Simulation summary

r²SCAN run on monoclinic NaAuO2 [C2/m, No. 12] finished: magnetization M = 0.0 Bohr magnetons per atom
HSE06 run on cubic Ca6CeO8 [Fm-3m, No. 225] finished: magnetization M = 0.0 Bohr magnetons per atom
r²SCAN run on BaRu2O8 [C2/m] (remark: the magnetic order is undecided) finished: magnetization M = 0.2 Bohr magnetons per atom
optB86b-vdW run on tetragonal KAuBiBr [P4/nmm, No. 129] finished: magnetization M = 0.0 Bohr magnetons per atom
r²SCAN run on cubic Dy3LuO6 [Ia-3, No. 206] (remark: 4f moments left out) finished: magnetization M = 0.0 Bohr magnetons per atom
r²SCAN run on rhombohedral LaTh3C2N2 [R-3m, No. 166] finished: magnetization M = 0.0 Bohr magnetons per atom
r²SCAN+rVV10 run on orthorhombic KMgBr3 [Cmcm, No. 63] finished: magnetization M = 0.0 Bohr magnetons per atom
r²SCAN+rVV10 run on beta-GaO(OH) finished: magnetization M = 0.0 Bohr magnetons per atom
r²SCAN run on Be2GeSiN4 [P21] finished: magnetization M = 0.0 Bohr magnetons per atom
r²SCAN+rVV10 run on huntite-type YGa3(BO3)4 [R32] finished: magnetization M = 0.0 Bohr magnetons per atom
r²SCAN run on RePt2 [P63/mmc] finished: magnetization M = 0.0 Bohr magnetons per atom
r²SCAN run on 211 MAX phase Ta2AlC finished: magnetization M = 0.0 Bohr magnetons per atom
r²SCAN run on rhombohedral TiTa7 [R-3m, No. 166] (remark: the magnetic order is undecided) finished: magnetization M = 0.1 Bohr magnetons per atom
r²SCAN+U run on Mo2O3(PO4)2 [Fmm2] finished: magnetization M = 0.0 Bohr magnetons per atom
r²SCAN run on tetragonal HfB2O5 [I41/amd, No. 141] finished: magnetization M = 0.0 Bohr magnetons per atom
r²SCAN+rVV10 run on hexagonal Mg2HfN2 [P63mc, No. 186] finished: magnetization M = 0.0 Bohr magnetons per atom
r²SCAN run on half-Heusler ErNiSb (remark: 4f moments left out) finished: magnetization M = 0.0 Bohr magnetons per atom
HSE06 run on cubic ZnBe3Te4 [P-43m, No. 215] finished: magnetization M = 0.0 Bohr magnetons per atom
r²SCAN run on tetragonal SrLa3Mn4Sn4 [P4mm, No. 99] finished: magnetization M = 0.0 Bohr magnetons per atom
r²SCAN run on Nb2CH2 [Fdd2] finished: magnetization M = 0.0 Bohr magnetons per atom
r²SCAN+rVV10 run on rhombohedral SnReO3 [R-3, No. 148] finished: magnetization M = 0.0 Bohr magnetons per atom
r²SCAN run on CaBe2As2 [P-3m1] finished: magnetization M = 0.0 Bohr magnetons per atom
r²SCAN+rVV10 run on orthorhombic Mo2C8O2NCl4 [Cmmm, No. 65] (remark: the magnetic order is undecided) finished: magnetization M = 0.0 Bohr magnetons per atom
r²SCAN+rVV10 run on monoclinic Ba2Sr3P3H [Cm, No. 8] finished: magnetization M = 0.0 Bohr magnetons per atom
r²SCAN run on rhombohedral AgInS2 [R3m, No. 160] finished: magnetization M = 0.0 Bohr magnetons per atom
r²SCAN run on CsBa5Ta4Nb2O18 [Pmmm] finished: magnetization M = 0.0 Bohr magnetons per atom
r²SCAN+rVV10 run on rhombohedral ScGeTe3 [R-3, No. 148] finished: magnetization M = 0.0 Bohr magnetons per atom
r²SCAN+rVV10 run on LiCdIn3As4 [P-4m2] finished: magnetization M = 0.0 Bohr magnetons per atom
GGA-PBEsol run on tetragonal CaIrSi2P [I4mm, No. 107] finished: magnetization M = 0.0 Bohr magnetons per atom
r²SCAN+rVV10 run on cubic Ba3NTe [Pm-3m, No. 221] finished: magnetization M = 0.0 Bohr magnetons per atom
r²SCAN+rVV10 run on trigonal Cs2BiTe2I [P-3m1, No. 164] finished: magnetization M = 0.0 Bohr magnetons per atom
r²SCAN+rVV10 run on trigonal MoTe3O9 [P31c, No. 159] finished: magnetization M = 0.0 Bohr magnetons per atom